Simulation summary

- C2/m Ga₂O₃(100)/Pnma Mg₂SiO₄(100) interface: r2SCAN+rVV10 W_sep 1.22 J m⁻², shortest distance across the interface 1.93 Å, interface dipole Δ 1.30 eV
- R3m MoS2(0001) on P42/mmc PtS(112): r2SCAN+rVV10 W_sep 0.390 J m⁻², shortest distance across the interface 2.55 Å, interface dipole Δ -0.505 eV